- hexagonal MoGa2Al3 (P6322, #182): DFT (r2SCAN) E_form -0.1 eV atom⁻¹
- Sm3TaO7 (Ama2): hybrid DFT (HSE06) (remark: 4f levels left out) calculated Eg^dir 5.44 eV
- cubic Na3AuO (Pm-3m, #221): hybrid DFT (HSE06) magnetization M 0.0 μB per atom
- BeNb2O4 (Pm): DFT (r2SCAN) ρ_calc 5.80 g/cm3, atomisation energy per atom 6.56 eV atom⁻¹
- CrB-type SrSi (Cmcm): DFT (PBEsol) intrinsic (phonon-limited) resistivity along the easy transport direction at 300 K 22.47 μΩ cm, resistivity anisotropy ρ_max/ρ_min 3.56, resistivity due to phonon scattering at 77 K, calculated with Ziman's formula 5.11 μΩ cm, temperature coefficient of the phonon-limited resistivity at 300 K 0.38 % per K, electron mean free time in the Drude model at 300 K 19.4 fs, unscreened plasma energy ħω_p calculated with the PBEsol functional 2.56 eV
- tetragonal K2BaBr4 (I-42d, #122): G0W0 from r2SCAN calculated Eg,dir − Eg (G0W0, no excitonic effects) 0.03 eV
- tetragonal PdPt4PbGe (P4/mmm, #123): PBEsol with the coupling to phonons Sommerfeld constant γ 2.69 mJ/(mol K²)
- monoclinic Bi2AlReO8 (Pm, #6): hybrid DFT (HSE06) calculated Eg 4.5 eV
- tetragonal TlAlO2 (I-42d, #122): a calculation of effective masses (r2SCAN on HSE06's structure, without spin-orbit coupling) effective hole mass mh* along the direction of smallest mass 1.30 m_e, hole effective mass in the heaviest direction 8.15 m_e, VB1–VB2 splitting at the VBM 0.50 eV, minimum CB to CB+1 separation ΔE_min around the CBM 1.09 eV, closest approach in energy of the top valence band to the next lower band around the VBM 0.33 eV
- rhombohedral KAgTeO3 (R3c, #161): hybrid DFT (HSE06) calculated Eg^dir 4.10 eV
- tetragonal CaNiZnSi2 (I-4m2, #119): DFT (r2SCAN) electron-phonon resistivity at 300 K 12 μΩ cm
- monoclinic LiBeBN2 (Cm, #8): DFT (r2SCAN) ρ_calc 2.05 g/cm3, energy relative to competing phases 68 meV atom⁻¹, atomisation energy per atom 5.32 eV atom⁻¹
- LiNbF6 (R-3): hybrid DFT (HSE06) calculated Eg^dir 7.66 eV
- cubic ScAgHg2 (Fm-3m, #225): PET-OMAD, harmonic, on a structure that the potential relaxed and DFT didn't lowest zone-center optical phonon frequency (MLIP, imaginary shown as negative) 89 cm-1, highest Γ-point phonon frequency without LO-TO splitting (machine-learning potential) 183 cm-1, MLIP-predicted frequency of the softest cell-doubling mode (negative for an unstable mode) -7 cm-1, wavenumber of the largest imaginary mode from a machine-learned force field (written as negative, 0 if absent) -7 cm-1, phonon ω_max (MLIP) 194 cm-1
- K2Sb3 (Fmmm): r2SCAN+rVV10 magnetization M 0.0 μB per atom
- monoclinic LiBeCl3 (C2/m, #12), gap: HSE06, wavelength: 589, thickness: 500: an independent-particle absorption spectrum (r2SCAN+rVV10, shifted to HSE06's gap) Abbe's number 55.7